{"compound": "Zr3Si3N8", "space_group": "R-3m", "method": "DFT-r2SCAN", "wavenumber of the lowest-lying optical phonon at the Brillouin zone centre (negative if imaginary) [1/cm]": 131.8}
{"compound": "ordered FrK3Te1.5Se0.5", "space_group": "Fmm2", "system": "lattice parameters set to Fr2Rb6Te3Se values", "method": "DFT-PBEsol", "remark": "without LO-TO splitting", "highest Γ-point phonon frequency [1/cm]": 115}
{"compound": "MgSrGe", "space_group": "Pnma", "method": "N12", "calculated bandgap energy [eV]": 0.0}
{"compound": "InAlSi2O7", "space_group": "C2", "method": "DFT-r2SCAN", "calculated lowest direct band-gap energy E_dir [eV]": 4.321}